DFT results

At the DFT (PBEsol) level, Mg2NF (Fd-3m) shows a median optical transition energy E_med of 7.296 eV.
At the DFT-LDA level, a Si_Ga center (site 1 of 3) in a sheet of indium gallium selenide InGa3Se4 (Si doping level: 5.56%) (remark: doubtful) shows a WF of 3.97 eV.